Simulation summary

With PBEsol+DMFT, we obtain for monoclinic Fe4PtNi5 (C2/m) a largest screened d-shell local moment in the paramagnetic phase of 2.410 μB and a highest instantaneous on-site magnetic moment of the d electrons of 2.683 μB.